C<sub>18</sub>H<sub>17</sub>FO<sub>2</sub>S (space group P-1)
functional: DFT-HSE06
computed minimum vertical gap between the valence and conduction bands: 4.31 eV
computed E<sub>g</sub> (with SOC): 4.31 eV